First-principles data

We ran AM05 on CdSe₈W₂Zn (P2) (remark: doubtful: it includes the strain energy of another functional's geometry) and found that its ZnWSe₄–CdWSe₄ mixing energy (Pnc2 endmembers as reference) is 4.441 meV/atom.
We ran r2SCAN on a neutral Te vacancy (next to 6 Sb) in a sheet of GeSb2Te4 (28-atom cell) (remark: doubtful) and found that its E_vac − E_F is 4.95 eV.
When the (1 0 0) surface of AsIn₂P (Pmn2₁) (film 10.6 angstroms in thickness) is calculated with HSE06, the mean nearest-neighbor separation is 2.569 Å, the extent of the slab's atomic coordinates along the surface normal is 9.172 Å and the shortest interatomic contact is 2.509 Å.
We ran HISS on the (1 0 0) surface of Pd₂Y₃ (P4/mbm) (film 15.4 angstroms in thickness) and found that its D(E) averaged from about 0.2 eV below to about 0.2 eV above E_F is 0.783 states/eV per atom.
When a substitutional Rb impurity at the K site in F₆K₂NaZn (I4/m) (1-in-6 replacement) is calculated with PET-OMAD-S (machine-learned potential), the ΔE_sub is 0.01 eV.
When the (111) surface of Zr2Ir6B (Fm-3m) (9.3 Å film) is calculated with PBEsol, the surface formation energy is 2.67 J/m².
When the (0 0 1) surface of BiIn₄ (C2/m) (film 5.5 angstroms in thickness) is calculated with HSE06, the calculated electronic band gap is 0.00 eV.
When the (11-20) surface of Hf2InN (R3m) (9.6 Å film) is calculated with HSE06, the calculated electronic band gap is 0.00 eV.
When a neutral Ag antisite on the In site in AgCa₂In (Fm3̄m) (32-atom supercell) is calculated with r2SCAN, the average outward displacement of the defect's nearest neighbors is -0.034 Å and the largest atomic shift in the host crystal is 0.051 Å.
We ran r2SCAN on a substitutional S impurity at the Cl site in Br₂ClCs₄H (P2/m) (1-in-4 replacement) and found that its ΔE_sub is 3.35 eV.
When the (1 0 0) surface of Ca₆GaZn (I4/mmm) (film 13.1 angstroms in thickness) is calculated with r2SCAN, the surface formation energy is 0.60 J/m².
When CaSr₅ (Pmmn) is calculated with r2SCAN, the a-axis lattice constant is 6.138 Å, the unit-cell edge length b is 12.38 Å and the lattice constant c is 8.654 Å.
We ran PBEsol on CrMo₈ (I4/mmm) and found that its D(E) averaged from about 0.2 eV below to about 0.2 eV above E_F is 0.629 states/eV per atom, its arithmetic mean of the Voigt and Reuss shear moduli is 122.2 GPa, its VRH Young's modulus is 319.8 GPa, its c11 is 486.8 GPa, its c12 is 171.5 GPa and its c13 is 175.8 GPa.
When the (1 1 0) surface of AgCu₃ (P4/mmm) (film 5.7 angstroms in thickness) is calculated with PBEsol, the E_vac − E_F is 4.69 eV.
When the (1 0 0) surface of AlAs₂B₂P (Imm2) (film 7.0 angstroms in thickness) is calculated with PBEsol, the surface formation energy is 1.11 J/m².
When a substitutional Lu impurity at the W site in O₄WZn (P2/c) (1-in-4 replacement) is calculated with r2SCAN, the a-axis lattice constant is 4.679 Å, the unit-cell edge length b is 5.747 Å, the lattice constant c is 5.082 Å, the average nearest-neighbor distance at the 6-coordinate dopant site is 2.176 Å and the change in cell volume per atom is 3.874 %.